When PaCu4Si3 (P4/mmm) is calculated with DFT (r2SCAN), the Si 3p electron count per atom (filled states) is 3.1 and the normalized first moment of the occupied Si 3p projected density of states about E_F is -3.78 eV. We ran DFT (r2SCAN) on TaFePt2 (P4/mmm) and found that its Ta 5d electron count per atom (filled states) is 4.0, its normalized first moment of the occupied Ta 5d projected density of states about E_F is -3.57 eV, its Fe 3d electron count per atom (filled states) is 6.7, its normalized first moment of the occupied Fe 3d projected density of states about E_F is -2.69 eV, its Pt 5d electron count per atom (filled states) is 8.9 and its normalized first moment of the occupied Pt 5d projected density of states about E_F is -4.55 eV. When Hf2FeSb (P2_1/m) is calculated with DFT (r2SCAN), the Hf 5d electron count per atom (filled states) is 3.1, the normalized first moment of the occupied Hf 5d projected density of states about E_F is -2.07 eV, the Fe 3d electron count per atom (filled states) is 6.8, the normalized first moment of the occupied Fe 3d projected density of states about E_F is -2.09 eV, the Sb 5s electron count per atom (filled states) is 1.5 and the normalized first moment of the occupied Sb 5s projected density of states about E_F is -10.48 eV. We ran DFT (r2SCAN) on La2WO6 (P2_1/c) and found that its O 2p electron count per atom (filled states) is 4.8 and its oxygen 2p band centre (filled states only, valence band top at zero) is -1.89 eV. We ran DFT (r2SCAN) on TaV3Ga2 (C2/m) and found that its Ta 5d electron count per atom (filled states) is 4.1, its normalized first moment of the occupied Ta 5d projected density of states about E_F is -2.16 eV, its V 3d electron count per atom (filled states) is 3.9, its normalized first moment of the occupied V 3d projected density of states about E_F is -1.46 eV, its Ga 4s electron count per atom (filled states) is 1.1 and its normalized first moment of the occupied Ga 4s projected density of states about E_F is -7.22 eV. When BaBi2O4 (C2/m) is calculated with r2SCAN+rVV10, the O 2p electron count per atom (filled states) is 5.1 and the oxygen 2p band centre (filled states only, valence band top at zero) is -1.73 eV. When Al2O3 (P-31c) is calculated with DFT (r2SCAN), the Al 3p electron count per atom (filled states) is 0.7, the aluminum 3p band centre (filled states only, valence band top at zero) is -3.64 eV, the O 2p electron count per atom (filled states) is 5.2 and the oxygen 2p band centre (filled states only, valence band top at zero) is -2.48 eV. We ran DFT (r2SCAN) on Ag5SF2 (Cm) and found that its Ag 4d electron count per atom (filled states) is 9.8, its normalized first moment of the occupied Ag 4d projected density of states about E_F is -3.90 eV, its S 3p electron count per atom (filled states) is 4.7, its normalized first moment of the occupied S 3p projected density of states about E_F is -3.53 eV, its F 2p electron count per atom (filled states) is 5.7 and its normalized first moment of the occupied F 2p projected density of states about E_F is -4.86 eV. We ran DFT (r2SCAN) on Sc2Rh2In (Immm) and found that its Sc 3d electron count per atom (filled states) is 1.7, its normalized first moment of the occupied Sc 3d projected density of states about E_F is -2.19 eV, its Rh 4d electron count per atom (filled states) is 8.4, its normalized first moment of the occupied Rh 4d projected density of states about E_F is -2.55 eV, its In 5s electron count per atom (filled states) is 1.2 and its normalized first moment of the occupied In 5s projected density of states about E_F is -6.36 eV. We ran DFT (r2SCAN) on Sc3AuGa5 (P-62m) and found that its Sc 3d electron count per atom (filled states) is 1.9, its normalized first moment of the occupied Sc 3d projected density of states about E_F is -2.23 eV, its Au 5d electron count per atom (filled states) is 9.4, its normalized first moment of the occupied Au 5d projected density of states about E_F is -6.24 eV, its Ga 4s electron count per atom (filled states) is 1.0 and its normalized first moment of the occupied Ga 4s projected density of states about E_F is -7.54 eV. We ran DFT (r2SCAN) on Ba2Pt4InGe3 (P-4m2) and found that its Ba 5p electron count per atom (filled states) is 6.0, its normalized first moment of the occupied Ba 5p projected density of states about E_F is -13.24 eV, its Pt 5d electron count per atom (filled states) is 9.1, its normalized first moment of the occupied Pt 5d projected density of states about E_F is -3.36 eV, its In 5s electron count per atom (filled states) is 1.3 and its normalized first moment of the occupied In 5s projected density of states about E_F is -5.64 eV. We ran r2SCAN+U on Sr3HfV2O9 (C2) and found that its Hf 5d electron count per atom (filled states) is 1.8, its hafnium 5d band centre (filled states only, valence band top at zero) is -4.48 eV, its V 3d electron count per atom (filled states) is 2.9, its vanadium 3d band centre (filled states only, valence band top at zero) is -3.74 eV, its O 2p electron count per atom (filled states) is 5.1 and its oxygen 2p band centre (filled states only, valence band top at zero) is -3.52 eV. We ran DFT (r2SCAN) on Rh2TeO6 (P42/mnm) and found that its O 2p electron count per atom (filled states) is 4.9 and its oxygen 2p band centre (filled states only, valence band top at zero) is -4.99 eV. When Y2Ni5Cu5 (Pmmm) is calculated with DFT (r2SCAN), the Y 4d electron count per atom (filled states) is 2.2, the normalized first moment of the occupied Y 4d projected density of states about E_F is -2.80 eV, the Ni 3d electron count per atom (filled states) is 8.9, the normalized first moment of the occupied Ni 3d projected density of states about E_F is -1.56 eV, the Cu 3d electron count per atom (filled states) is 9.7 and the normalized first moment of the occupied Cu 3d projected density of states about E_F is -3.21 eV. When Mg3Ir2In (Cmmm) is calculated with DFT (r2SCAN), the Ir 5d electron count per atom (filled states) is 8.5, the normalized first moment of the occupied Ir 5d projected density of states about E_F is -2.24 eV, the In 5s electron count per atom (filled states) is 1.4, the normalized first moment of the occupied In 5s projected density of states about E_F is -6.50 eV, the In 5p electron count per atom (filled states) is 3.1 and the normalized first moment of the occupied In 5p projected density of states about E_F is -3.28 eV. We ran r2SCAN+U on CrB2O4 (C2/c) and found that its Cr 3d electron count per atom (filled states) is 4.4, its chromium 3d band centre (filled states only, valence band top at zero) is -1.91 eV, its B 2p electron count per atom (filled states) is 1.0, its boron 2p band centre (filled states only, valence band top at zero) is -8.20 eV, its O 2p electron count per atom (filled states) is 4.9 and its oxygen 2p band centre (filled states only, valence band top at zero) is -6.16 eV. When Ag2TaSe4 (P-42m) is calculated with r2SCAN+rVV10, the Ag 4d electron count per atom (filled states) is 9.7, the normalized first moment of the occupied Ag 4d projected density of states about E_F is -3.88 eV, the Ta 5d electron count per atom (filled states) is 3.8, the Se 4p electron count per atom (filled states) is 4.5 and the normalized first moment of the occupied Se 4p projected density of states about E_F is -2.34 eV. We ran r2SCAN+rVV10 on Ca5Si2As2 (Cmce) and found that its Si 3p electron count per atom (filled states) is 3.7, its silicon 3p band centre (filled states only, valence band top at zero) is -1.98 eV, its As 4s electron count per atom (filled states) is 1.8, its arsenic 4s band centre (filled states only, valence band top at zero) is -9.76 eV, its As 4p electron count per atom (filled states) is 4.9 and its arsenic 4p band centre (filled states only, valence band top at zero) is -1.62 eV. We ran DFT (r2SCAN) on Mg2HfZn6 (Immm) and found that its Hf 5d electron count per atom (filled states) is 3.9, its normalized first moment of the occupied Hf 5d projected density of states about E_F is -2.06 eV, its Zn 3d electron count per atom (filled states) is 10 and its normalized first moment of the occupied Zn 3d projected density of states about E_F is -7.64 eV. When La2Pt4GeAs3 (P-4m2) is calculated with DFT (r2SCAN), the Ge 4s electron count per atom (filled states) is 1.5, the normalized first moment of the occupied Ge 4s projected density of states about E_F is -8.86 eV, the Ge 4p electron count per atom (filled states) is 2.7, the normalized first moment of the occupied Ge 4p projected density of states about E_F is -3.80 eV, the As 4s electron count per atom (filled states) is 1.6 and the normalized first moment of the occupied As 4s projected density of states about E_F is -11.91 eV. When CoCm2(SO4)2(TeO3)2 (P-1) is calculated with r2SCAN+U, the Co 3d electron count per atom (filled states) is 7.2, the cobalt 3d band centre (filled states only, valence band top at zero) is -2.29 eV, the occupation number n_6d per Cm atom is 1.1, the occupied Cm 6d band center relative to the VBM is -4.12 eV, the occupation number n_5f per Cm atom is 7.1 and the occupied Cm 5f band center relative to the VBM is -1.05 eV. We ran DFT (r2SCAN) on Y3Cu4Zn2 (Amm2) and found that its Y 4d electron count per atom (filled states) is 2.4, its normalized first moment of the occupied Y 4d projected density of states about E_F is -2.07 eV, its Cu 3d electron count per atom (filled states) is 9.7, its normalized first moment of the occupied Cu 3d projected density of states about E_F is -3.27 eV, its Zn 3d electron count per atom (filled states) is 10 and its normalized first moment of the occupied Zn 3d projected density of states about E_F is -7.22 eV. When Ba3PtAu2 (Cmmm) is calculated with DFT (r2SCAN), the Ba 5p electron count per atom (filled states) is 6.0, the normalized first moment of the occupied Ba 5p projected density of states about E_F is -14.22 eV, the Pt 5d electron count per atom (filled states) is 9.5, the normalized first moment of the occupied Pt 5d projected density of states about E_F is -2.64 eV, the Au 5d electron count per atom (filled states) is 9.8 and the normalized first moment of the occupied Au 5d projected density of states about E_F is -4.65 eV. When Li2InSbI6 (R-3) is calculated with r2SCAN+rVV10, the In 5s electron count per atom (filled states) is 1.9, the indium 5s band centre (filled states only, valence band top at zero) is -3.26 eV, the In 5p electron count per atom (filled states) is 1.0, the Sb 5s electron count per atom (filled states) is 2.0, the antimony 5s band centre (filled states only, valence band top at zero) is -8.98 eV and the Sb 5p electron count per atom (filled states) is 2.4.